Calculated properties

RPBE//rev-vdW-DF2 predicts that CoCp(CO)2 adsorbed on Si-terminated CoSi2(111) precovered with 6.1 Co per nm² (1.49 nm² cell) (remark: the same calculation in rev-vdW-DF2 missed its lab check on clean surfaces; an adsorbed state may be short-lived; it may split as it lands) has an adsorption energy (negative if bound) of -1.33 eV and a change in adsorption energy from the clean surface (positive if weaker) of -1.38 eV.
harmonic transition-state theory on optB88-vdW//rev-vdW-DF2 gives the dissociation of adsorbed (CH₃)₃CNH₂ into adsorbed (CH₃)₃CNH and H on O-precovered Mo(110) (10.7 O atoms per nm²) (cell cross-section 1.12 nm^2) (remark: the same calculation in rev-vdW-DF2 missed its lab check on clean surfaces' barriers; the layer has a lower arrangement that the search missed; the barrier may be too high, as the path starts above the reactants' lowest state; the layer rearranges into a higher form than its reference, and a lower one may exist; any barrier to entering the layer is left out; may be too fast, as any rise to the separated fragments isn't counted) a log10 of the reaction probability per collision from the gas (300 °C, if the layer doesn't block it) of -2.8.
r2SCAN ΔSCF gives a Zn atom (neighbours O at 1.87, 1.88 and 1.88 Å; nearest metal Zn at 2.99 Å; 2.47 Å from the defect) at an O vacancy (charge +2; the missing O was bonded to 4 Zn; nearest metals Zn at 1.9 Å, Zn at 2.0 Å, Zn at 2.2 Å, Zn at 2.5 Å and Zn at 3.4 Å) in In-Ga-Zn oxide (amorphous, 1:1:4 metal atomic ratio) (remark: not checked against measurements; a learned potential made the glass; includes a lasting rearrangement of the glass; without the cell's charged background, about 0.2 eV higher per unit of positive charge) a core-level Zn 2p binding-energy shift (relative to its element's mean in the defect-free film) of 0.74 eV.
r2SCAN+rVV10 gives the band of the C-C stretch of CH3 bonded to C (mixed with the torsion of OH bonded to Si; the lower in wavenumber of 2 such; one mode per cell) at the reacting site after the step O-HfCl3* + tBuOH → O-HfCl2(OtBu)* + HCl (earlier: HfCl4 binds at O-H and loses Cl as HCl) on hydroxylated (101) face of α-cristobalite SiO₂ with 4.9 OH nm⁻² present as single silanols (supercell cross-section 1.6 nm²) (remark: such values missed their lab check in r2SCAN+rVV10; the product may have lower forms) a harmonic wavenumber of 780 cm-1.
HSE06 ΔSCF on r2SCAN+rVV10 geometries predicts that an I atom (in I3Ti; bonded to Ti; accepting an H bond from O; one of 3 alike) of the adsorbed product of the step O-H* + TiI4 → O-TiI3* + HI on hydroxylated anatase TiO2(001), with 4.7 terminal OH per nm² (coverage 0.78 per nm²) (remark: its lab check passed, but had no case like this; the real surface's full reconstruction is left out; the product may have lower forms) has a core-level I 3d5/2 binding energy (from the vacuum level of the adsorbate-free surface, calibrated to one measured line) of 624.44 eV.
r2SCAN-D4//ωB97X-D3(BJ) predicts that the exchange reaction SiH(CH₃)₂(N(CH₃)₂) (g) + SiH₄ (g) → SiH₂(CH₃)(N(CH₃)₂) (g) + SiH₃CH₃ (g) (remark: not checked against measurements) has a reaction enthalpy at 298 K of 6.7 kJ/mol.
HSE06 on r2SCAN geometries gives an O atom (bonded to 3 In and 1 Ga; 3.09 Å from the defect) at interstitial H (charge +1; as a hydroxyl; nearest metals Ga at 2.4 Å, In at 2.6 Å, In at 2.7 Å, In at 2.8 Å and In at 3.1 Å) in amorphous indium-gallium oxide (3:1 In:Ga) (remark: such values missed their lab check; a learned potential made the glass) a quadrupole coupling C_Q of ¹⁷O of -1.86 MHz.
r2SCAN on HSE06 geometries predicts that B on Si's site next to interstitial H in HfSiO4 in I41/amd (charge +1, spin 1/2, about C1 symmetry, nucleus: O with 1 B at 1.41 Å and 2 Hf at 2.17 to 2.28 Å, 2.44 Å from the atom with the most spin) (remark: in a test radical the isotropic part was over 25% off the all-electron value) has an isotropic ¹⁷O hyperfine coupling a of -13.3 MHz and an axial ¹⁷O hyperfine coupling b (A∥ = a + 2b) of -17.7 MHz.